Computed values

1. an extra Br atom in amorphous WSi2, mean over cells, most stable site half filled in equilibrium with ideal Br2 gas: DFT-r2SCAN (remark: not checked against measurements; the glass itself settled at a site, which makes this unsure; a site's energy may be too low, if the glass itself settled; a most stable site has a host atom moved to another place, and a lower one may have been missed; a learned potential made the glass) log10 of the gas pressure in bar (25 °C) 62.2, log10 of the gas pressure in bar (100 °C) 51.6, log10 of the gas pressure in bar (400 °C) 32.8
2. an extra O atom in amorphous TiSi, mean over cells, most stable site half filled in equilibrium with ideal triplet O2 gas: PBEsol on rescaled r2SCAN geometries (remark: not checked against measurements; a site's energy may be too low, if the glass itself settled; a most stable site has a host atom moved to another place, and a lower one may have been missed; a learned potential made the glass) log10 of the gas pressure in bar (25 °C) -125.2, log10 of the gas pressure in bar (100 °C) -98.1, log10 of the gas pressure in bar (400 °C) -50.3
3. excess oxygen atom in a-Ni₅₀Zr₅₀, averaged over models, preferred site half filled, in equilibrium with ³O₂ as an ideal gas: RPBE on rescaled r2SCAN geometries (remark: not checked against measurements; a site's energy may be too low, if the glass itself settled; a most stable site has a host atom moved to another place, and a lower one may have been missed; a learned potential made the glass) log10 of the gas pressure in bar (25 °C) -142.6, log10 of the gas pressure in bar (100 °C) -112.1, log10 of the gas pressure in bar (400 °C) -58.1
4. excess fluorine atom in a-Ti₄₇N₃₃O₂₀, average over structural realizations, fractional occupancy 0.5 at the lowest-energy site, at equilibrium in an ideal F₂ atmosphere: DFT-r2SCAN (remark: not checked against measurements; a site's energy may be too low, if the glass itself settled; a most stable site has a host atom moved to another place, and a lower one may have been missed; the glass itself settled at a site, which makes this unsure; a cell of the glass isn't fully settled; a learned potential made the glass) log10 of the gas pressure in bar (25 °C) -160.8, log10 of the gas pressure in bar (100 °C) -126.8, log10 of the gas pressure in bar (400 °C) -66.6
5. excess fluorine atom in a-TaC, average over structural realizations, fractional occupancy 0.5 at the lowest-energy site, at equilibrium in an ideal F₂ atmosphere: DFT-r2SCAN (remark: not checked against measurements; the glass itself settled at a site, which makes this unsure; a most stable site has a host atom moved to another place, and a lower one may have been missed; a site's energy may be too low, if the glass itself settled; a learned potential made the glass) log10 of the gas pressure in bar (25 °C) -130.4, log10 of the gas pressure in bar (100 °C) -102.5, log10 of the gas pressure in bar (400 °C) -53.2
6. an extra Cl atom in amorphous TiSi, mean over cells, most stable site half filled in equilibrium with ideal Cl2 gas: DFT-r2SCAN (remark: not checked against measurements; a site's energy may be too low, if the glass itself settled; a most stable site has a host atom moved to another place, and a lower one may have been missed; a learned potential made the glass) log10 of the gas pressure in bar (25 °C) -6.9, log10 of the gas pressure in bar (100 °C) -3.6, log10 of the gas pressure in bar (400 °C) 2.0